aminated monoclinic HfO2(001) (bridging NH2: 3.8 nm⁻², bridging OH: 3.8 nm⁻²), intact adsorbed MoO2Cl2, surface coverage 0.95 nm⁻²; r²SCAN on r²SCAN+rVV10 geometries (remark: the surface is metastable, as it has a lower form); adsorbate-induced VL shift vs. the surface before adsorption: 1.24 eV
wurtzite GaN, substitutional Tc on the Ga site, charge +1, spin 1/2, about Cs symmetry, nucleus: Ga with 4 N at 1.94 to 1.97 Å, 3.28 Å from the atom with the most spin, mean of 2 alike; r²SCAN on HSE06 geometries; ⁶⁹Ga quadrupolar coupling constant C_Q: 6.88 MHz; ∫(ρ↑ − ρ↓) dV over the atom's Voronoi cell: 0.002 electrons
a-InGaZnO4 functionalized with OH at 6.9 groups/nm², adsorbed product of the step O-BCl2* + H2O → O-BCl(OH)* + HCl (earlier: BCl3 binds at O-H and loses Cl as HCl), surface coverage 0.86 nm⁻²; r²SCAN on r²SCAN+rVV10 geometries (remark: one small patch, and a learned potential made the glass; the surface is metastable, as it has a lower form; the product may have lower forms); adsorbate-induced VL shift vs. the surface before adsorption: 0.64 eV
silanol-terminated SiO2(101) in the α-cristobalite structure, α_OH = 4.9 OH/nm² (single silanols only), reaction O-H* + Ni(EtCp)2 → O-Ni(EtCp)* + EtCpH (first ligand exchange), 1.63 nm² surface cell; r²SCAN+rVV10; q_Bader of the reacting H atom at the TS: 0.42 e; q_Bader of the reacting Ni atom at the TS: 0.93 e